With PBEsol, we obtain for phi-AgIn₂ (space group I4/mcm) a lowest optical phonon frequency at Γ (imaginary shown as negative) of 51.74 cm^-1.
With SevenNet-l3i5 (machine-learned potential), we obtain for Ca6SiGeO2 (space group Imm2) (at 2 GPa) a lowest optical phonon frequency at Γ (imaginary shown as negative) of -25.65 cm^-1.
Calculations on hexagonal Mg₃BN₃ (-0.75% biaxial strain in the (0001) plane) with PBEsol yield a lowest optical phonon frequency at Γ (imaginary shown as negative) of 49.80 cm^-1.
Calculations on FePtNi₁₀ (space group C2/m) (-2.4% uniaxial strain along [010], other dimensions held) with EAM (force field) yield a lowest optical phonon frequency at Γ (imaginary shown as negative) of 82.88 cm^-1.